1. Cd2Zn2Hg2S3Se3 (space group Cm): r2SCAN+rVV10 (remark: doubtful: it includes the strain energy of another functional's geometry) energy of mixing ΔE_mix (reference states: Cd2Hg4S3Se3 and Cd2Zn4S3Se3, both in space group Cm) 12.22 meV per atom